DFT results

## indium-doped ZrO₂ in the polar Pca2_1 phase, In on 12.5% of cation sites with compensating V_O on 3.12% of O sites, σ = 0, single SQS configuration, Zr₂₈In₄O₆₂
r2SCAN meta-GGA results
⟨ε^S⟩, static relative permittivity: 26.9
ε11^S (static, a = long axis): 21.6
ε22^S (static): 26.2
static relative permittivity εr along the polar c-axis at constant strain: 32.8

## tetragonal (P42/nmc) HfO2 with Al on 12.5% of the cation sites and compensating vacancies on 3.12% of the O sites, clamped to the polar phase's (111) plane at -2% biaxial strain, in its own lowest orientation, one quasi-random Hf28Al4O62 cell
DFT-LDA results
remark: the same calculation in r2SCAN+rVV10 missed its lab check; the tetragonal cell is distorted, and is tetragonal only on average
⟨ε^S⟩, static relative permittivity: 23.6
static permittivity normal to the film at fixed strain, with its fourfold axis at about 55° to the film's normal: 25.2
smallest eigenvalue of the static εr tensor at zero strain change: 18.2
middle eigenvalue of the static dielectric tensor at fixed strain: 25.5
maximum principal value of the clamped static dielectric tensor (constant strain): 27.3

## lanthanum-doped HfO₂ in the polar Pca2_1 phase, La on 12.5% of cation sites with compensating V_O on 3.12% of O sites, (001) film, equibiaxial strain 0%, one SQS realization, cell contents Hf₂₈La₄O₆₂
GGA-PBEsol results
remark: not checked against measurements
⟨ε^S⟩, static relative permittivity: 25.5
εzz^S (static, z along the film normal): 28.1
orientationally averaged ε∞: 5.06
ε11^S (static, a = long axis): 22.8
ε22^S (static): 25.6
static relative permittivity εr along the polar c-axis at constant strain: 28.1

## charge-compensated Co-doped tetragonal ZrO₂ (P42/nmc) with Co on 6.25% of cation sites and vacancies on 3.12% of O sites, σ = 0, single SQS configuration, Zr₃₀Co₂O₆₂
DFT-LDA results
remark: the same calculation in r2SCAN+rVV10 missed its lab check
⟨ε^S⟩, static relative permittivity: 37.5
smallest eigenvalue of the static εr tensor at zero strain change: 22.1
middle eigenvalue of the static dielectric tensor at fixed strain: 43.6
maximum principal value of the clamped static dielectric tensor (constant strain): 46.8

## rutile phase of TiO₂, (100) film at +1% biaxial strain, space group Pnnm, the ideal rutile cell's axes, single domain at 0 K and fixed strain
DFT-LDA results
remark: the same calculation in r2SCAN+rVV10 missed its lab check; functionals disagree on whether it's polar; undoped rutile TiO2 comes out much too soft
mean static dielectric constant ε0: 413
static dielectric constant perpendicular to the film: 220
static relative permittivity along the a axis: 220
static dielectric constant along b: 325
c-axis static dielectric constant: 690

## cobalt-doped Hf₀.₅Zr₀.₅O₂ in the polar Pca2_1 phase, Co on 3.12% of cation sites with compensating V_O on 1.56% of O sites, σ = 0, single SQS configuration, Zr₁₆Hf₁₅CoO₆₃
DFT-LDA results
remark: the gap is narrow, which makes responses unsure
⟨ε^S⟩, static relative permittivity: 23.0
ε11^S (static, a = long axis): 20.2
ε22^S (static): 24.7
static relative permittivity εr along the polar c-axis at constant strain: 24.1

## polar orthorhombic (Pca21) Hf0.5Zr0.5O2 with Si on 6.25% of the cation sites and uncompensated vacancies on 3.12% of the O sites, stress-free, one quasi-random Hf15Zr15Si2O62 cell
r²SCAN+rVV10 results
remark: not checked against measurements; the polar phase is strongly distorted
⟨ε^S⟩, static relative permittivity: 26.2
orientationally averaged ε∞: 5.10
ε11^S (static, a = long axis): 19.2
ε22^S (static): 27.9
static relative permittivity εr along the polar c-axis at constant strain: 31.4

## germanium-alloyed rutile TiO₂ containing 1 Ge in place of Ti per 8 formula units, single-domain (110)-oriented film, pseudomorphic on IrO₂, Cm symmetry, axes of the ideal rutile cell with a ≤ b, at 0 K and constant strain
r²SCAN+rVV10 with PBEsol's Born charges and ε∞ results
remark: this method missed its lab check; for one orientation of the dopants; the cell is polar, so this may be a frozen ferroelectric's response; undoped rutile TiO2 comes out much too soft
mean static dielectric constant ε0: 146
static dielectric constant perpendicular to the film: 125
static relative permittivity along the a axis: 130
static dielectric constant along b: 130
c-axis static dielectric constant: 178

## tetragonal (P42/nmc) Hf0.5Zr0.5O2 with Al on 3.12% of the cation sites, Y on 3.12% of the cation sites and compensating vacancies on 1.56% of the O sites, stress-free, one quasi-random Hf15Zr15AlYO63 cell
r2SCAN meta-GGA results
remark: the same calculation in r2SCAN+rVV10 missed its lab check; the tetragonal cell is distorted, and is tetragonal only on average
⟨ε^S⟩, static relative permittivity: 54.6
smallest eigenvalue of the static εr tensor at zero strain change: 19.7
middle eigenvalue of the static dielectric tensor at fixed strain: 40.4
maximum principal value of the clamped static dielectric tensor (constant strain): 103.6

## monoclinic (P21/c) HfO2 with Sc on 12.5% of the cation sites and compensating vacancies on 3.12% of the O sites, stress-free, one quasi-random Hf28Sc4O62 cell
DFT-LDA results
⟨ε^S⟩, static relative permittivity: 16.9
smallest eigenvalue of the static εr tensor at zero strain change: 14.5
middle eigenvalue of the static dielectric tensor at fixed strain: 17.6
maximum principal value of the clamped static dielectric tensor (constant strain): 18.6

## Si-doped monoclinic HfO₂ (P21/c) with 6.25% of cation sites doped and uncompensated O vacancies on 1.56% of O sites, σ = 0, single SQS configuration, Hf₃₀Si₂O₆₃
r²SCAN+rVV10 results
remark: not checked against measurements
⟨ε^S⟩, static relative permittivity: 17.4
orientationally averaged ε∞: 4.58
smallest eigenvalue of the static εr tensor at zero strain change: 14.8
middle eigenvalue of the static dielectric tensor at fixed strain: 17.7
maximum principal value of the clamped static dielectric tensor (constant strain): 19.8

## Ruddlesden-Popper Sr3Ti2O7 with 2 Al for Ti and 1 O vacancy in 2 formula units, lowest arrangement found, stress-free, space group Cmmm, the ideal Ruddlesden-Popper cell's axes a ≤ b, single domain at 0 K and fixed strain
GGA-PBEsol results
remark: the same calculation in r2SCAN+rVV10 missed its lab check
mean static dielectric constant ε0: 24.2
static relative permittivity along the a axis: 26.6
static dielectric constant along b: 26.6
c-axis static dielectric constant: 19.4